Calculated properties

Calculations on orthorhombic Au2Ti3Ta (Amm2, No. 38) with HSE06 (remark: without LO-TO splitting) yield a top zone-centre optical mode of 297 1/cm. Calculations on monoclinic CsHF (C2/m, No. 12) (external pressure of 4.5 GPa) with SOGGA (remark: without LO-TO splitting) yield a top zone-centre optical mode of 3844 1/cm.